First-principles data

Within HSE06 with spin–orbit coupling, electrons as charge carriers in HgTe$_{2}$Zn [No. 115] is found to have a Seebeck coefficient at 900 K and a carrier concentration of 1e+18 cm⁻³ of -298 uV/K and a Seebeck coefficient at 900 K and a carrier concentration of 1e+19 cm⁻³ of -140 uV/K.
Electrons as charge carriers in MoO$_{8}$SiY$_{2}$ [No. 82] was studied in HSE06 with spin–orbit coupling, where its Seebeck coefficient at 900 K and a carrier concentration of 1e+18 cm⁻³ equals -781 uV/K, its Seebeck coefficient at 900 K and a carrier concentration of 1e+19 cm⁻³ equals -583 uV/K, its Seebeck coefficient at 900 K and a carrier concentration of 1e+20 cm⁻³ equals -385 uV/K and its Seebeck coefficient at 900 K and a carrier concentration of 1e+21 cm⁻³ equals -188 uV/K.
Electrons as charge carriers in BiIn$_{3}$S$_{4}$ [No. 9] was studied in HSE06 with spin–orbit coupling, where its Seebeck coefficient at 900 K and a carrier concentration of 1e+18 cm⁻³ equals -482 uV/K, its Seebeck coefficient at 900 K and a carrier concentration of 1e+19 cm⁻³ equals -290 uV/K and its Seebeck coefficient at 900 K and a carrier concentration of 1e+20 cm⁻³ equals -125 uV/K.
Within r2SCAN with spin–orbit coupling, valence-band holes in PdRuSb$_{2}$Zr$_{2}$ [No. 122] (remark: The undoped crystal's own electrons and holes change the coefficient by 10 μV/K or more up to 10¹⁹ per cm³ at 900 K, and the second set's often at heavier doping and lower temperature too. Those values hang on the gap, and on giving electrons and holes the same relaxation time. HSE06 gives these bands a gap of 1.14 eV) is found to have a Seebeck coefficient at 900 K and a carrier concentration of 1e+18 cm⁻³ of 272 uV/K, a Seebeck coefficient at 900 K and a carrier concentration of 1e+19 cm⁻³ of 585 uV/K, a Seebeck coefficient at 900 K and a carrier concentration of 1e+20 cm⁻³ of 406 uV/K and a Seebeck coefficient at 900 K and a carrier concentration of 1e+21 cm⁻³ of 221 uV/K.